compound & space group & theory & result \\
\hline
Br4 Cl2 Ge1 Tl2 & Imm2 & hybrid DFT (HSE06) & calculated least direct gap 1.67 eV \\
Pa1 Pt1 Si1 & P$\bar{3}$m1 & DFT (r2SCAN) & volume 20 Å³/atom \\
As1 Mn2 Na1 S1 & I4$_{1}$md & DFT (r2SCAN) & density 3.74 g/cm³; energy above competing phases 5 meV/atom; cohesive energy 3.52 eV/atom \\
Li5Mn2Ir7Ga6 & P-4m2 & DFT-PBE & formation energy -0.4 eV/atom \\